1. amorphous In-Zn oxide (In:Zn = 2:1), In atom (bonded to 6 O at 2.14 to 2.27 Å), defect-free, quenched sample 6: r²SCAN with semicore states (remark: such values missed their lab check, which had only other elements; a learned potential made the glass) quadrupole coupling C_Q of ¹¹⁵In -146 MHz
2. amorphous multicomponent oxide with In, Ga and Zn cations in a mole ratio of 10:1:1, In atom (bonded to 6 O; 2.72 Å from the defect) at interstitial H (charge +1; as a hydroxyl; nearest metals In at 2.4 Å, In at 2.6 Å, In at 2.7 Å, In at 2.8 Å and In at 3.1 Å): LAK on r²SCAN geometries (remark: such values missed their lab check, which had only other elements; a learned potential made the glass; the sign means little, as η is near 1) quadrupole coupling C_Q of ¹¹⁵In -250 MHz